Computed values

Q: What does HSE06 on r²SCAN geometries give for an O atom (bonded to 1 In, 1 Ga and 2 Zn; 2.98 Å from the defect) at interstitial H (charge -1; as a hydroxyl; nearest metals In at 2.5 Å, In at 2.7 Å, Ga at 2.8 Å, In at 2.8 Å and In at 2.9 Å) in amorphous InGaZnO_x (In/Ga/Zn molar ratio 2/2/1) (remark: such values missed their lab check; a learned potential made the glass; metals trap two of the electrons, and in HSE06 such forms are almost never as stable as charge +1)?
A: The ¹⁷O quadrupole coupling constant (C_Q) is 2.54 MHz.

Task: estimate the LAK on r²SCAN geometries result for an O atom (bonded to 1 In, 1 Ga and 1 Zn at 1.89 to 2.03 Å) in amorphous InGaZnO_x (In/Ga/Zn molar ratio 1/1/2) (defect-free, quenched sample 4) (remark: such values missed their lab check; a learned potential made the glass).
Answer: ¹⁷O quadrupole coupling constant (C_Q) 3.88 MHz

Q: What does LAK on r²SCAN geometries give for an O atom (bonded to 2 Ga and 1 Zn; 3.67 Å from the defect) at interstitial H (charge +1; as a hydroxyl; nearest metals Ga at 2.4 Å, In at 2.6 Å, Zn at 2.8 Å, Ga at 3.2 Å and Zn at 3.3 Å) in InGaZnO₄ in a low-density amorphous state at 4.75 g/cm³ (remark: such values missed their lab check; a learned potential made the glass)?
A: The ¹⁷O quadrupole coupling constant (C_Q) is -4.75 MHz.

Task: estimate the LAK on r²SCAN geometries result for an O atom (bonded to 2 In and 1 Ga at 1.91 to 2.04 Å) in amorphous indium gallium oxide with an atomic In:Ga ratio of 1:1 (defect-free, quenched sample 3) (remark: such values missed their lab check; a learned potential made the glass).
Answer: ¹⁷O quadrupole coupling constant (C_Q) 3.58 MHz

Task: estimate the r2SCAN result for an O atom (bonded to 3 Ga at 1.82 to 1.91 Å) in Ga₂O₃ (amorphous) (defect-free, quenched sample 3) (remark: such values missed their lab check; a learned potential made the glass).
Answer: ¹⁷O quadrupole coupling constant (C_Q) 3.76 MHz and asymmetry parameter of the nuclear quadrupole interaction 0.47

Q: What does r²SCAN with semicore states give for an O atom (bonded to 2 Ga and 2 Zn at 1.87 to 2.18 Å) in amorphous gallium zinc oxide with an atomic Ga:Zn ratio of 1:2 (defect-free, quenched sample 2) (remark: such values missed their lab check; a learned potential made the glass)?
A: The ¹⁷O quadrupole coupling constant (C_Q) is 3.37 MHz.

Task: estimate the r2SCAN result for an O atom (bonded to 2 In and 2 Zn; 2.74 Å from the defect) at interstitial H (charge -1; as H on metal; nearest metals In at 1.9 Å, In at 2.0 Å, In at 2.2 Å, Zn at 2.9 Å and In at 3.5 Å) in amorphous InGaZnO_x (In/Ga/Zn molar ratio 5/1/6) (remark: such values missed their lab check; a learned potential made the glass; usually not the lowest form at this charge; includes a lasting rearrangement of the glass).
Answer: ¹⁷O quadrupole coupling constant (C_Q) 1.39 MHz and asymmetry parameter of the nuclear quadrupole interaction 0.43

Task: estimate the HSE06 on r²SCAN geometries result for an O atom (bonded to 4 In; 2.80 Å from the defect) at an O vacancy holding one H (charge -1; as H on metal; the missing O was bonded to 4 In; nearest metals In at 2.2 Å, In at 2.2 Å, In at 2.2 Å, In at 2.3 Å and In at 3.6 Å) in amorphous InGaZnO_x (In/Ga/Zn molar ratio 10/1/1) (remark: such values missed their lab check; a learned potential made the glass; it may ionize in a larger cell; metals trap two of the electrons, and in HSE06 such forms are almost never as stable as charge +1).
Answer: ¹⁷O quadrupole coupling constant (C_Q) 1.73 MHz

Q: What does LAK on r²SCAN geometries give for an O atom (bonded to 3 In and 1 Ga; 2.89 Å from the defect) at interstitial H (charge -1; as H on metal; nearest metals Zn at 1.8 Å, In at 1.8 Å, Ga at 2.3 Å, Zn at 2.6 Å and In at 3.5 Å) in amorphous InGaZnO_x (In/Ga/Zn molar ratio 3/1/2) (remark: such values missed their lab check; a learned potential made the glass; usually not the lowest form at this charge; the sign means little, as η is near 1)?
A: The ¹⁷O quadrupole coupling constant (C_Q) is 1.90 MHz.

Q: What does LAK on r²SCAN geometries give for an O atom (bonded to 4 In at 2.15 to 2.24 Å) (the lower in coupling of 2 such) in In₂O₃ (amorphous) (defect-free, quenched sample 3) (remark: such values missed their lab check; a learned potential made the glass)?
A: The ¹⁷O quadrupole coupling constant (C_Q) is -2.91 MHz.

Task: estimate the r2SCAN result for an O atom (bonded to 1 In, 1 Ga and 2 Zn; 2.81 Å from the defect) at an O vacancy holding one H (charge +1; as H on metal; the missing O was bonded to 2 In and 2 Zn; nearest metals Zn at 2.0 Å, In at 2.2 Å, In at 2.2 Å, Zn at 2.5 Å and Zn at 3.5 Å) in amorphous InGaZnO_x (In/Ga/Zn molar ratio 2/1/1) (remark: such values missed their lab check; a learned potential made the glass; the sign means little, as η is near 1).
Answer: ¹⁷O quadrupole coupling constant (C_Q) -1.80 MHz and asymmetry parameter of the nuclear quadrupole interaction 0.94

Q: What does HSE06 on r²SCAN geometries give for an O atom (bonded to 1 In, 1 Ga and 1 Zn at 1.82 to 2.03 Å) in amorphous InGaZnO_x (In/Ga/Zn molar ratio 4/2/3) (defect-free, quenched sample 4) (remark: such values missed their lab check; a learned potential made the glass)?
A: The ¹⁷O quadrupole coupling constant (C_Q) is 4.63 MHz.

Task: estimate the r²SCAN with semicore states result for an O atom (bonded to 1 In and 2 Ga at 1.83 to 2.14 Å) in amorphous InGaZnO_x (In/Ga/Zn molar ratio 3/1/1) (defect-free, quenched sample 2) (remark: such values missed their lab check; a learned potential made the glass).
Answer: ¹⁷O quadrupole coupling constant (C_Q) 4.67 MHz

Q: What does HSE06 on r²SCAN geometries give for an O atom (bonded to 3 In and 1 Ga at 1.98 to 2.32 Å) in amorphous InGaZnO_x (In/Ga/Zn molar ratio 4/1/1) (defect-free, quenched sample 4) (remark: such values missed their lab check; a learned potential made the glass)?
A: The ¹⁷O quadrupole coupling constant (C_Q) is 2.29 MHz.

Q: What does r2SCAN give for an O atom (bonded to 2 In and 2 Zn at 1.98 to 2.34 Å) in amorphous indium zinc oxide with an atomic In:Zn ratio of 5:1 (defect-free, quenched sample 1) (remark: such values missed their lab check; a learned potential made the glass)?
A: The ¹⁷O quadrupole coupling constant (C_Q) is 2.86 MHz and the asymmetry parameter of the nuclear quadrupole interaction is 0.72.

Q: What does HSE06 on r²SCAN geometries give for an O atom (bonded to 2 In and 1 Ga; 3.73 Å from the defect) at interstitial H (charge -1; as a hydroxyl; nearest metals Zn at 2.6 Å, In at 2.8 Å, In at 2.9 Å, In at 3.1 Å and In at 3.1 Å) in amorphous InGaZnO_x (In/Ga/Zn molar ratio 5/1/3) (remark: such values missed their lab check; a learned potential made the glass; metals trap two of the electrons, and in HSE06 such forms are almost never as stable as charge +1; includes a lasting rearrangement of the glass)?
A: The ¹⁷O quadrupole coupling constant (C_Q) is 4.47 MHz.